{"compound": "Hf2Ni2PbSi", "space_group": "P-4m2, No. 115", "method": "r2SCAN", "remark": "doubtful: it includes the strain energy of another functional's geometry", "mixing energy relative to HfNiSi and HfNiPb in the F-43m structure [meV/atom]": 53.10}